Task: estimate the rev-vdW-DF2 result for LiSn₂SbBr₈ [#99].
Answer: average volume per atom 39.4 Å³ per atom

Q: What does SCAN give for Si3C2Ge [P3m1]?
A: The average volume per atom is 13.0 Å³ per atom.